interstitial oxygen in amorphous gallium zinc oxide (Ga:Zn = 1:2), site whose relaxed q = 0 state is a peroxy group, bonds in Å: first O to Ga 1.86 and Zn 2.09, second O to Zn 1.91 and 2.12 | HSE06 (relaxed in HSE06) (remark: a learned potential made the glass; not checked against measurements, and a related check on crystals missed; one site in one model) | (0/-2) defect level above the top of the valence band 1.41 eV
PF$_2$* dissociation to PF* + F* at the (111) surface of platinum | rev-vdW-DF2 | P–F distance in the transition state, breaking bond 2.29 angstrom | magnitude of the imaginary vibrational wavenumber at the saddle point, slab kept rigid 185 cm⁻¹ | Bader charge on the adsorbate in the transition state (net) 0.02 e | ΔZPE‡ (forward) -0.04 eV
clean GaP(110), etch step *Ga + *PH2 + HCl(g) → *Ga-Cl + PH3(g) (HCl turning PH2 into PH3; once the site has reacted with 2 HCl), surface area of 1.25 nm² per cell | r2SCAN+rVV10 (remark: not checked against measurements) | ΔE$_{ads}$ before reaction (negative if bound) -0.45 eV | ΔE$_{rxn}$ (separated reactants → separated products) 0.64 eV | reaction energy from the separated reactants to the separated products, at the best site found -0.71 eV | reaction energy from the separated reactants to the adsorbed products, before desorption -0.38 eV
hexagonal 2H-WSe$_2$ (P63/mmc) with Se sites 2.08% occupied by Cl (6.7×10²⁰ dopants/cm³), neutral dopants periodically arranged in the layered bulk, cell fixed to the undoped r2SCAN+rVV10 one, spin-orbit interaction omitted | HSE06 on r2SCAN+rVV10 geometries (remark: not checked against measurements) | doping-induced shift of the lowest level of the split conduction band edge -0.144 eV | spectral weight of the lowest level of the split conduction band edge 43 % | doping-induced shift of the second-lowest level of the split conduction band edge -0.008 eV | spectral weight carried by the second-lowest level arising from the conduction-band-edge splitting 48 %
TiSi (titanium monosilicide) [Pnma], P in an interstitial position, a further low-energy site, P surrounded by 4 Ti and 2 Si, offset 1.85 Å from the closest undisplaced Ti position | r2SCAN (remark: rough, from a coarse k-mesh) | defect relaxation volume 17.8 Å3
C [Fd-3m], Be on C's site next to N on C's site, in its lowest form at each charge | HSE06 | (+1/0) defect level above the top of the valence band 0.17 eV | pressure coefficient of the energy separation from the VBM up to the (+1/0) level -2 meV/GPa | pressure coefficient of the (+1/0) transition level relative to the conduction band, as depth below the CBM 7 meV/GPa
parallel bilayer of Bi2Te3 sliding from AbCaB CaBcA to AbCaB AbCaB stacking, site order: bottom to top, uppercase = anion | rev-vdW-DF2 (remark: not checked against measurements; sensitive to the choice of valence shells) | interlayer binding energy (in AbCaB CaBcA stacking) 21.64 meV/Å² | sliding barrier (out of AbCaB CaBcA stacking) 64.58 meV per unit cell | sliding barrier per area (out of AbCaB CaBcA stacking) 3.890 meV/Å² | sliding barrier (out of AbCaB AbCaB stacking) 14.41 meV per unit cell | peak interlayer shear stress (out of AbCaB CaBcA stacking) 712 MPa
4H-silicon carbide, defect pair of vanadium on the Si site and antisite C on the Si sublattice, 4H polytype, charge 0, spin 1/2, on the quasi-cubic site of Si and the quasi-cubic site of Si, about C1 symmetry, nucleus: Si with 4 C at 1.87 to 1.89 Å, 3.14 Å from the atom with the most spin | HSE06 | atomic spin population (Voronoi partitioning) 0.010 electrons | s-orbital spin population in the atom's PAW sphere 0.003 electrons | p contribution to the site's PAW-sphere spin magnetisation 0.006 electrons
antipolar Pbca phase of Hf$_{0.5}$Zr$_{0.5}$O$_2$ with Sr and Nb substituted on 6.25% and 12.5% of the cation sites, respectively, zero pressure, one Hf$_{13}$Zr$_{13}$Nb$_4$Sr$_2$O$_{64}$ SQS | r2SCAN+rVV10 | volume per cation 33.57 Å3
gaseous RuCpEt(CO)2, name: dicarbonyl(cyclopentadienyl)(ethyl)ruthenium | G0W0@ωB97X-D3(BJ)//ωB97X-D3(BJ) (remark: not checked against measurements) | vertical ionization energy from occupied level 19 (counted from the HOMO, degenerate levels as one) 19.5 eV | vertical ionization energy from occupied level 20 (counted from the HOMO, degenerate levels as one) 23.2 eV | vertical ionization energy from occupied level 21 (counted from the HOMO, degenerate levels as one) 27.5 eV | vertical ionization energy from occupied level 22 (counted from the HOMO, degenerate levels as one) 34.1 eV
initially bare NiSi(010) surface (Pnma, shortest axis b) at an adsorbed N coverage of 10.6 nm⁻², surface area of 1.13 nm² per cell | r2SCAN+rVV10 (remark: a rebuilt layer, which a real surface needn't reach; the starting surface has a lower form) | N$_{broken}$ (back bonds, per cell) 45
Si on As's site with added H near the interface of Al2O3 on As-terminated In0.5Ga0.5As(001), 3.8 Å deep in In$_{0.5}$Ga$_{0.5}$As, interface 1, top As-terminated In$_{0.5}$Ga$_{0.5}$As(001)/Al$_2$O$_3$ interface | HSE06 (remark: one site in one model; one charge is only metastable; the passivant doesn't stay bonded at the defect; its depth differs with its charge; this method missed its lab check) | Fermi level position above the In$_{0.5}$Ga$_{0.5}$As VBM where the stable charge state changes between 0 and -1 1.58 eV | Fermi level position above the In$_{0.5}$Ga$_{0.5}$As VBM where the stable charge state changes between 0 and -2 1.06 eV | Fermi level position above the In$_{0.5}$Ga$_{0.5}$As VBM where the stable charge state changes between -1 and -2 0.55 eV
(01$\bar{1}$2) FeF$_3$ at the fivefold site, reaction Fe(acac)3* → Fe vacancy + Fe(acac)3(g) at a top Fe atom (originally bonded to 5 F), surface area of 1.33 nm² per cell | RPBE//r2SCAN+rVV10 (remark: not checked against measurements; a state may be metastable; another spin state is close in energy; crowded by its periodic images) | ΔE$_{des}$ of the etch product -2.49 eV
reaction SiH3N(CH3)2* → N(CH3)2* + SiH3* on Ru/Si-terminated CsCl-type RuSi(110) precovered with 3.1 PF3 per nm², in-plane cell area 0.97 nm² | harmonic transition-state theory on optB88-vdW//rev-vdW-DF2 (remark: the same calculation in rev-vdW-DF2 missed its lab check on clean surfaces' barriers; the surface itself rearranges; no saddle was found on the path; may be too fast, as any rise to the separated fragments isn't counted) | decadic logarithm of the forward rate coefficient in s⁻¹ at 200 °C 3.3 | decadic logarithm of the forward rate coefficient in s⁻¹ at 300 °C 5.0 | decadic logarithm of the forward rate coefficient in s⁻¹ at 400 °C 6.1 | log10 γ (reaction probability per gas-phase collision with the surface, no blocking by the layer, 300 °C) -0.8
YAl$_3$N$_4$ [Cm], Au on the Y site, atomically ordered alloy | r2SCAN (remark: this charge state isn't settled) | minimum Au–N interatomic distance in charge state +1 2.02 angstrom | Au dopant offset from the lattice site at q = +1 0.36 angstrom
Os (osmium) [P6$_3$/mmc], substitutional In | PBEsol on r2SCAN geometries (remark: not checked against measurements) | heat of solution of In from bulk indium 2.15 eV
NH$_3$-promoted Si–N hydrolysis of the silicon nitride model cluster Si(NH$_2$)F$_2$-N(SiH$_3$)$_2$ in water, plus 3 explicit H2O, etchant conc. 1 M, proceeding associatively | ωB97M-V/SMD//B3LYP-D4 (remark: this method missed its lab check) | E$_{elec}$(RC) rel. to isolated reactants -25.4 kJ mol⁻¹ | ΔE$_{elec}$ of TS1 (Si-O formation) vs. separated reactants -23.9 kJ mol⁻¹ | electronic energy of the first intermediate (adduct) relative to the separated reactants -43.0 kJ mol⁻¹ | ΔE(TS2, 2 H transfers) relative to separated reactants -37.2 kJ mol⁻¹ | electronic energy of the second reaction intermediate (adduct) measured from the reactants at infinite separation -99.1 kJ mol⁻¹ | electronic energy of the hydrogen-transfer transition state (TS3) referenced to the infinitely separated reactants -68.6 kJ mol⁻¹
interstitial Zr in amorphous Ti$_{42}$Si$_8$N$_{50}$, geometry-optimized from the largest cavities, site average | PBEsol on r2SCAN geometries (remark: not checked against measurements; a learned potential made the glass) | incorporation energy with respect to bulk Zr -2.07 eV
GaSb (gallium antimonide) [F$\bar{4}$3m], Ga vacancy at the Sb-core 90° Shockley partial, Burgers vector 1/6⟨112⟩, line along ⟨110⟩, glide plane (111), core structure: glide set, with the double-period reconstruction, one defect per 17.3 Å of line | r2SCAN (remark: this method missed its lab check in Si; includes the potential of a charged line, which depends on the cell) | binding energy to the dislocation in charge state -3 (positive = attractive) 1.54 eV
ZrSiO$_4$ glass, reaction Si-O + H2 → Si-H + H-O of one molecule with one Si-O bond, for the bond with the lowest-lying transition state identified | r2SCAN+rVV10 (remark: barely checked against measurements; a learned potential made the glass; probably about 0.2 eV too low, to judge by coupled cluster on molecules; the search is unsure in glasses with a metal; the attacked bond doesn't fully break) | ΔE‡ relative to the molecule's lowest minimum beside the bond 1.36 eV
melt-quenched amorphous InGaZnO$_4$ (quench rate 270 K/ps), Zn atom (neighbours O at 1.90, 2.00 and 2.04 Å; H at 1.66 Å; nearest metal Ga at 2.80 Å; 1.66 Å from the defect) at an O vacancy with one H 3.5 Å away (charge -1; as H on metal; the missing O was bonded to 1 In and 3 Zn; the metals nearest to the vacant site are In at 1.6 Å, In at 1.8 Å, Zn at 2.0 Å, Zn at 3.6 Å and In at 3.9 Å) | LAK on r2SCAN geometries (remark: such values missed their lab check; a learned potential made the glass; metals trap two of the electrons, and in HSE06 such forms are almost never as stable as charge +1; includes a lasting rearrangement of the glass) | nuclear quadrupole coupling constant C_Q of ⁶⁷Zn -21.5 MHz | EFG asymmetry parameter η 0.42
fluorinated hexagonal (wurtzite) ZnO(10$\bar{1}$0) with a surface F density of 11.9 nm⁻², Xe atom (in FXe; bonded to F, and to O of the surface) of reacted XeF2 (split into FXe (on O) and F (on Zn)), adsorbate coverage of 0.75 per nm² | r2SCAN ΔSCF on r2SCAN+rVV10 geometries (remark: its lab check passed, but had no case like this; the surface is metastable, as it has a lower form; other products may be lower; less sure, as electrons probably drifted into a level that the hole pulls down) | Xe 3d5/2 binding energy (referenced to the vacuum level of the adsorbate-free surface, calibrated to one measured line) 678.10 eV
α-quartz SiO2 [P3221], As on Si's site next to Mg on Si's site, in its lowest form at each charge | HSEsol (remark: not checked against measurements) | lowest principal value of the force dipole tensor at defect charge q = -1, Fermi level at the top of the valence band (positive when it dilates the crystal) -1.2 eV | P$_2$ (principal elastic dipole components ordered P$_1$ ≤ P$_2$ ≤ P$_3$, positive = expansive), q = -1, E$_F$ = E$_{VBM}$ 1.2 eV | largest principal elastic dipole component, q = -1, Fermi level referenced to and set at the VBM (positive sign for lattice dilation) 7.0 eV
In-Ga-Zn oxide (amorphous, 2:1:3 metal atomic ratio), O atom (bonded to 1 In, 1 Ga and 2 Zn; 3.85 Å from the defect) at two interstitial H from a split H2 (charge 0; as one H on metal and a hydroxyl; the metals nearest to either H are Zn at 1.7 Å, Zn at 1.8 Å, Zn at 2.2 Å, In at 2.6 Å and In at 2.8 Å) | HSE06 on r2SCAN geometries (remark: such values missed their lab check; a learned potential made the glass) | C_Q(¹⁷O) -3.37 MHz
amorphous In-Zn-O with In:Zn = 5:1, Zn atom (bonded to 5 O at 1.98 to 2.36 Å), defect-free, melt-quenched sample 6 | r2SCAN (remark: such values missed their lab check; a learned potential made the glass) | nuclear quadrupole coupling constant C_Q of ⁶⁷Zn -24.4 MHz | EFG asymmetry parameter η 0.88
ZrN (zirconium nitride) [Fm$\bar{3}$m], vacancy-assisted Os migration, Zr-site substitutional–vacancy pair, vacancy also on the Zr site | r2SCAN (remark: not checked against measurements; a structure wasn't relaxed in its final electronic state; activation energies built on it missed their lab check) | 3D migration barrier 2.81 eV | highest transition-state energy among the impurity hops, referenced to the ground-state impurity–vacancy complex 2.81 eV
GaN (gallium nitride), defect pair of a vacant Ga site and Sc on the Ga site, charge -2, spin 1/2, about C1 symmetry, nucleus: Ga with 4 N at 1.95 Å, 3.49 Å from the atom with the most spin | HSE06 (remark: the isotropic part lacks core polarization) | gallium-69 hyperfine parameter along the principal axis of weakest coupling -6.41 MHz | intermediate-magnitude principal value of the ⁶⁹Ga hyperfine tensor -7.64 MHz | largest-magnitude principal value of the ⁶⁹Ga hyperfine tensor -7.99 MHz
amorphous In-Zn-O with In:Zn = 1:3, Zn atom (bonded to 4 O; 3.98 Å from the defect) at interstitial H (charge -1; as H on metal; nearest metals Zn at 1.7 Å, Zn at 1.8 Å, Zn at 2.4 Å, Zn at 3.0 Å and Zn at 3.3 Å) | LAK on r2SCAN geometries (remark: such values missed their lab check; a learned potential made the glass; it may ionize in a larger cell; usually not the lowest form at this charge) | nuclear quadrupole coupling constant C_Q of ⁶⁷Zn -25.3 MHz
Ru(0001), with a full layer of H in fcc hollows, band of the up-and-down vibration of H bonded to three Ru (16 modes per cell), in-plane cell area of 1.0 nm² | PBEsol (remark: not checked against measurements) | IR band intensity per simulation cell (electric field along the surface normal) 0.3 km/mol
aqueous oxidation of the Ge-Ge bond of GeH3-GeH3 (a cluster model of germanium) by ClO⁻, one-step oxidation pathway at c$_{etchant}$ = 1 M, model with 3 additional explicit H₂O | PBE0-D3(BJ)/SMD//B3LYP-D4 (remark: this method missed its lab check; the change with temperature is unreliable; only the oxidant's O transfer was searched, and its Cl transfer may be much faster; ωB97M-V's barriers for Ge and SiGe are far above those from measured etch rates) | log10 k (Eyring, per bond, k in s⁻¹, 80 °C, 1 M etchant) -5.7
monoclinic HfO$_2$(001) after amination, bearing bridging NH$_2$ at 3.8 nm⁻² and bridging OH at 3.8 nm⁻², band of the twist of NH2 bonded to two Hf (mixed with the wag of NH2 bonded to two Hf; 2 modes per cell) at the reacting site before the step N-H* + MoO2Cl2 → N-MoO2Cl* + HCl, in-plane cell area of 1.1 nm² | r2SCAN+rVV10 (remark: not checked against measurements) | IR band intensity per simulation cell (electric field along the surface normal) 3.7 km/mol
Si(100)-2×1 with the dangling bond of every dimer atom saturated by one Cl, etch step Cl(g) → Cl (on the site's own Si), with the surface's Ge-Si parted (the first reaction of Cl• near the Si-Si back bond of (*Ge)(*Si)SiCl2; once the site has reacted with 1 Cl2; Ge in place of one of the site's Si neighbours), simulation cell of 1.18 nm² | HSE06-D3(BJ)//r2SCAN+rVV10 (remark: includes the strain of a crowded layer; its electronic state is in doubt; its k-points omit Γ, so the gap may be too wide) | calculated thin-slab band gap including surface states at the transition state 0.59 eV